Computed values

an N vacancy with added H near the interface of HfO2 on GaN(0001), 1.5 Å into the GaN from interface 1, the Ga face, (0001), of GaN against HfO2 by HSE06 (remark: one site in one model; the defect moves or rebonds away from this site; includes a wider rearrangement of the stack; the passivant doesn't stay bonded at the defect; its depth differs with its charge; not checked against measurements) -> Eb (>0 bound) vs. interstitial H at 5.1 Å in GaN, EF = E_VBM(GaN) 1.41 eV, E_bind(H) w.r.t. H_i 5.1 Å into GaN, positive if bound, EF = E_midgap of GaN 1.41 eV